Q: What does PET-OMat-S+D3(BJ) (machine-learned potential) give for triclinic SnSeS [P1] (under biaxial strain of -0.5% in the (001) plane)?
A: The volume is 24.1 Å³/atom.

Q: What does PBE0@PBE give for tetragonal Na2HI [P4/mmm] (at a pressure of 1 GPa)?
A: The calculated smallest direct gap is 3.008 eV.

Q: What does PBE+D3(BJ) give for trigonal Mo2S3Se [P3m1]?
A: The volume is 17.8 Å³/atom.

Task: estimate the optB88-vdW result for W2SSe2Te [Cm].
Answer: hole mass (harmonic mean over directions) 0.934 m_e

Q: What does vdW-DF-C09 give for orthorhombic MgZnO2 [Ima2]?
A: The mean electron mass is 0.25 m_e.

Q: What does MACE-MPA-0 (machine-learned potential) give for orthorhombic Fe2GaO4 [Imma] (under biaxial strain of -1% in the (100) plane)?
A: The volume is 11.2 Å³/atom.

Q: What does r2SCAN give for monoclinic NaLiNi2F7 [C2/m]?
A: The largest spin moment on one atom is 2.110 μB.

Task: estimate the PBE result for Cs2SnCdI6 [P4/m].
Answer: mean electron mass 0.36 m_e

Q: What does PET-OMat-S (machine-learned potential) give for tetragonal Fe3Ni5Zn2 [P4/mmm] (under biaxial strain of +0.75% in the (001) plane)?
A: The volume is 11.6 Å³/atom.

Task: estimate the MACE-MPA-0 (machine-learned potential) result for orthorhombic Zr2TiSiO8 [Cmmm].
Answer: lowest optical phonon at the zone centre (negative if imaginary) -111.2 cm⁻¹

Q: What does r2SCAN give for monoclinic CSi11 [C2]?
A: The volume is 18.1 Å³/atom.

Q: What does PBE give for trigonal Ag2Pb3 [P-3m1]?
A: The volume is 27.8 Å³/atom.